{"compound": "amorphous InGaZnO4", "system": "O atom (bonded to 1 In and 2 Ga; 1.96 Å from the defect) at an O vacancy holding two H (charge +2; as one H on metal and a hydroxyl; the missing O was bonded to 1 In and 2 Ga; nearest metals Ga at 1.9 Å, Ga at 2.1 Å, In at 2.3 Å, Zn at 2.9 Å and Zn at 3.1 Å)", "method": "DFT (r2SCAN)", "remark": "such values missed their lab check; a learned potential made the glass; includes a lasting rearrangement of the glass", "¹⁷O quadrupolar coupling constant C_Q [MHz]": 5.13, "η (EFG)": 0.28}
{"compound": "α-cristobalite SiO2(101) surface with 4.9 single silanol groups per nm²", "system": "O atom (in C2H7O3Si; bonded to C and Si; one of 2 alike) of the adsorbed product of the step O-Si(nPr)(OMe)2* + H2O → O-Si(OH)(OMe)2* + C3H8 (earlier: Si(nPr)(OMe)3 binds at O-H and loses OMe as MeOH), coverage 0.61 per nm²", "method": "r2SCAN ΔSCF on r2SCAN+rVV10 geometries", "remark": "not checked against measurements; the product may have lower forms", "core-level O 1s binding-energy shift (relative to O bonded to C and Si in gaseous Si(nPr)(OMe)3) [eV]": 0.38, "initial-state part of the O 1s shift (relative to O bonded to C and Si in gaseous Si(nPr)(OMe)3) [eV]": 0.77, "final-state (screening) part of the O 1s shift (relative to O bonded to C and Si in gaseous Si(nPr)(OMe)3) [eV]": -0.39}
{"compound": "Cl2 adsorbed on OH-terminated amorphous HfO2 (6.7 OH nm⁻²)", "system": "coverage 0.84 per nm², intact", "method": "r2SCAN+rVV10", "remark": "not checked against measurements; one small patch, and a learned potential made the glass", "energy of adsorption, negative when adsorption is favorable [eV]": -0.68}
{"compound": "adsorbate-free Si(001)-2×1 with SB steps in the rebonded configuration", "system": "reaction Si3H8(g) → SiH(SiH3)2* + H* (dissociative adsorption) at the two atoms of the upper terrace's last dimer (bare Si and bare Si), 4.73 nm² cell", "method": "rev-vdW-DF2//r2SCAN+rVV10", "remark": "r2SCAN+rVV10 missed its lab check on barriers; the steps were kept buckled, though a level form with spins is lower in some methods", "transition-state energy relative to the adsorbed state [eV]": 0.50, "ΔE‡ measured from the infinitely separated reactants [eV]": -0.32, "reverse activation energy [eV]": 1.95, "overall energy barrier (largest rise from any state to a later one) [eV]": 0.50}
{"compound": "BH decomposition (BH* → B* + H*) over F-modified Mo(110) with 10.7 F adatoms per nm²", "system": "1.12 nm² cell", "method": "optB88-vdW//rev-vdW-DF2", "remark": "the same calculation in rev-vdW-DF2 missed its lab check on clean surfaces' barriers; the layer has a lower arrangement that the search missed; the barrier may be too high, as the path starts above the reactants' lowest state", "Ea,rev (from separately adsorbed products) [eV]": 0.53, "transition-state destabilization relative to the clean surface, both energies referenced to the gas (positive = less stable) [eV]": 0.58}
{"compound": "bare Ru(0001)", "system": "surface Ru atom (bonded to H and 9 Ru, and to P of the adsorbate; 0.1 Å above the adsorbate-free surface's top heavy atom; one of 3 alike) beside reacted PH3 (split into P (on Ru) and 3 × H (on Ru)), coverage 0.99 per nm²", "method": "RPBE ΔSCF on r2SCAN+rVV10 geometries", "remark": "its lab check passed, but had no case like this; other products may be lower", "Ru 3d5/2 XPS peak position on a Fermi-referenced binding-energy scale calibrated with one measured line [eV]": 279.76, "ruthenium 3d5/2 core-electron binding energy shift (ΔCEBE) from the same level in the substrate [eV]": -0.24}
{"compound": "gaseous SiMe2(nBu)", "system": "name: butyldimethylsilicon", "method": "binary-encounter-Bethe (BEB) theory on Hartree-Fock orbitals with an ωB97M-V threshold", "remark": "not checked against measurements", "total electron-impact ionization cross section at 8 eV [Å²]": 0.254, "total electron-impact ionization cross section at 10 eV [Å²]": 0.690, "total electron-impact ionization cross section at 12 eV [Å²]": 1.17, "total electron-impact ionization cross section at 15 eV [Å²]": 2.83, "total electron-impact ionization cross section at 20 eV [Å²]": 7.41, "total electron-impact ionization cross section at 30 eV [Å²]": 14.0}